rhombohedral Li7Zn13 (R3), spin polarization neglected
functional: r²SCAN
enthalpy of formation: -0.13 eV atom⁻¹

hexagonal LuCuO2 (P6_3/mmc)
functional: r²SCAN
enthalpy of formation: -2.58 eV atom⁻¹

rhombohedral Hf6B3Te4 (R-3m)
functional: r2SCAN+rVV10
enthalpy of formation: -0.83 eV atom⁻¹

UZr3N4 (R-3m)
functional: r²SCAN
enthalpy of formation: -1.86 eV atom⁻¹

tetragonal AgP3 (I-42d)
functional: r2SCAN+rVV10
enthalpy of formation: 0.09 eV atom⁻¹
measured: AgP3 (phase not stated): formation enthalpy = -0.18 eV/atom (298 K)

monoclinic Gd3Ni2 (C2/m)
functional: r²SCAN
enthalpy of formation: -0.26 eV atom⁻¹

rhombohedral Y2Cu17 (R-3m)
functional: r²SCAN
enthalpy of formation: -0.11 eV atom⁻¹

KLi2WO3F3 (P21/m)
functional: r2SCAN+rVV10
enthalpy of formation: -2.80 eV atom⁻¹